BiHf2KO6 (C2/m) | MACE-MPA-0 (machine-learned potential) | polycrystalline shear modulus in the Voigt-Reuss-Hill approximation: 35.22 GPa | Young's modulus (Voigt–Reuss–Hill average): 94.15 GPa | Poisson's ratio from the Hill-averaged bulk and shear moduli: 0.337 | speed of sound (longitudinal, polycrystalline): 4.780 km/s | speed of sound (shear waves, polycrystal): 2.373 km/s | ΘD (elastic): 299.2 K
NbW (P4/mmm) | AM05 | average DOS within approximately ±0.2 eV of the Fermi level: 0.636 states/eV per atom | mean carrier speed at the Fermi energy: 7.426 10⁵ m/s
InAlAsP (Pmm2) | PBEsol | cell length a: 4.067 Å | unit cell dimension b: 4.092 Å | length of lattice vector c: 5.766 Å | ρ: 4.287 g/cm3 | average nearest-neighbor distance: 2.451 Å | minimum distance from As to its nearest neighbors: 2.460 Å
Cd3Mg2Te5 (R3m) | PET-MAD-S 1.6 (machine-learned potential) | atomic volume: 34.6 Å³/atom
AsPt2SbY2 (R3m) | PBE (remark: doubtful) | C44: 33.70 GPa | Poisson's ratio from the Hill-averaged bulk and shear moduli: 0.338 | speed of sound (longitudinal, polycrystalline): 4.026 km/s | speed of sound (shear waves, polycrystal): 1.994 km/s | ΘD (elastic): 233.7 K
Br5CsFPdRb (Imm2) | r2SCAN | atomic volume: 32.0 Å³/atom
YScN2 (C2/m), +1% biaxial strain in the (001) plane | PBEsol | atomic volume: 13.0 Å³/atom
Ga2PSb (P-4m2), +1% biaxial strain in the (001) plane | PET-MAD-S 1.6 (machine-learned potential) | atomic volume: 24.6 Å³/atom